Computed values

compound	symmetry	system	theory	remark	result
CrTi3CN3	R3m, rhombohedral	neutral nitrogen monovacancy (V_N) (site 2 of 3), 32-atom simulation cell	hybrid DFT (HSE06)	-	density of states within about 0.4 eV of the Fermi energy 0.227 states/eV per atom; spin polarisation in the vicinity of the Fermi level -25.24 %; M_tot per cell 8.909 μ_B; highest spin magnetic moment among all atomic sites 2.457 μ_B
Ga2Te5	Cmc21	-	r2SCAN+D3(BJ)	doubtful	harmonic mean of the directional hole effective masses 0.488 m_e
Al5InSb6	Pm, monoclinic	tin substitutional on antimony (Sn_Sb) (site 6 of 6), 1/12 substitution	DFT (r2SCAN)	-	cell parameter a 7.629 Å; unit-cell parameter b 4.406 Å; c 10.87 Å; mean distance between the dopant and its 4 nearest neighbours 2.668 Å; lattice volume change on a per-atom basis 0.141 %
Na4RbI5	C2/m, monoclinic	(010) facet, slab thickness = 6.9 Å	r2SCAN+D3(BJ)-ATM	doubtful: it includes the strain energy of another functional's geometry	surface energy γ 0.28 J/m2
In6ZnBa	P4/mmm, tetragonal	neutral barium self-interstitial (Ba_i), pure-element reservoirs, 32-atom supercell	DFT-PBEsol	-	ΔEf 1.29 eV
Co5Rh3Ru2	P3m1, trigonal	-	WC	doubtful: it includes the strain energy of another functional's geometry	formation energy per atom 0.09 eV per atom
RuCr3VMn3	Pmmm, orthorhombic	-	SevenNet-l3i5 (machine-learned potential)	-	θD from the mean sound velocity 417.5 K
Al6Ti12CN5	P-31m, trigonal	-	vdW-DF-cx	-	density of states within about 0.4 eV of the Fermi energy 0.445 states/eV per atom
In4RhIr3	I4/mmm, tetragonal	-	DFT (r2SCAN)	-	cell volume per atom 16.7 Å3/atom
Pt5Al	C2/m	(100) surface, 22.9 Å film	HISS	-	theoretical VBM–CBM gap 0.00 eV
NbSe4	P4/mcc	(100) surface, 17.6 Å film	mBEEF	-	WF 5.69 eV
Au2Sn	I4/mmm	(101) surface, 13.6 Å film	HSE12s	-	theoretical VBM–CBM gap 0.00 eV
Nb8Ta3	C2/m, monoclinic	(001) facet, slab thickness = 12.4 Å	DFT-PBEsol	-	density of states within about 0.2 eV of the Fermi energy 1.279 states/eV per atom
Al3Ru6TaTi2	P-3m1, trigonal	-	r2SCAN+D3(BJ)	-	density of states within about 0.4 eV of the Fermi energy 0.654 states/eV per atom
Bi2FeBa3O9	P-3m1, trigonal	-	PBEsol+DMFT	-	largest screened d-shell local moment in the paramagnetic phase 4.451 μ_B; max. d-shell μ_inst 4.516 μ_B
Al2Tl2Li4Se5S3	P1, triclinic	-	DFT-PBEsol	-	CBM effective mass 0.31 m_e
Al3NiIr2Y3	P-62m, hexagonal	(10-10) facet, slab thickness = 6.0 Å	DFT (r2SCAN)	-	surface energy γ 1.60 J/m2
MnS2	P63mc	sheet, 4 layers	MS1	-	highest spin magnetic moment among all atomic sites 2.913 μ_B
Al3Ru	P4_2/mnm, tetragonal	-	B1WC	-	median optical excitation energy 3.903 eV
HfZr3Au2	P4mm	-	SevenNet-l3i5 (machine-learned potential)	-	bulk modulus B0 125 GPa
OsHCl6	C2/m, monoclinic	-	HSE06+D3	-	net magnetic moment μ 0.38 Bohr magnetons per atom
MgNi2Al	P4/mmm	-	MACE-MPA-0 (machine-learned potential)	-	cell volume per atom 13.0 Å3/atom
LaScP	I4/mmm	(100) surface, 6.3 Å film	hybrid DFT (HSE06)	-	density of states within about 0.2 eV of the Fermi energy 0.684 states/eV per atom
Cu6LaSi2	P4/mmm, tetragonal	antimony substitutional on silicon (Sb_Si), dopant: Sb, 25%	DFT (r2SCAN)	-	density of states within about 0.4 eV of the Fermi energy 0.349 states/eV per atom